Calculated properties

At the PBEsol on HSE06 geometries level, Y on Al's site next to interstitial O in α-Al2O3 (R-3c) (charge +2, spin 1, about C1 symmetry) shows a total spin population on the Al atoms of 0.01 electrons, a total spin population on the O atoms of 1.98 electrons and a total spin population on the Y atoms of 0.01 electrons.

At the DFT-HSE06 level, a Be dopant on an Al site adjacent to a C dopant on a N site in wurtzite aluminum nitride (defect charge -1, electron spin 1/2, point symmetry close to C_3v) shows a total spin population on the Al atoms of 0.07 electrons, a total spin population on the Be atoms of 0.09 electrons, a total spin population on the C atoms of 0.65 electrons and a total spin population on the N atoms of 0.19 electrons.